Computed values

formula	symmetry	system	method	magnetic moment on the Ir atom [Bohr magnetons]	trace of the relaxation volume tensor [Å^3]	shortest iridium-nitrogen distance [Å]
tetragonal dititanium nitride	P4<sub>2</sub>/mnm	Ir<sub>Ti</sub> center	DFT-r2SCAN	0	-1.5	2.03